DFT results

| Compound | Case | Theory | Remark | ⁶⁷Zn NMR quadrupolar coupling parameter C_Q [MHz] | Quadrupolar asymmetry parameter η_Q |
|---|---|---|---|---|---|
| amorphous 2:1:3 indium-gallium-zinc oxide | Zn atom (bonded to 3 O and 1 H; to 4 O without the defect; 1.81 Å from the defect) at an O vacancy holding one H (charge -1; as H on metal; the missing O was bonded to 1 In, 1 Ga and 2 Zn; nearest metals In at 1.9 Å, Ga at 1.9 Å, Zn at 2.4 Å, Zn at 2.4 Å and Zn at 3.4 Å) | r2SCAN | such values missed their lab check; a learned potential made the glass; it may ionize in a larger cell; metals trap two of the electrons, and in HSE06 such forms are almost never as stable as charge +1 | 37.0 | 0.36 |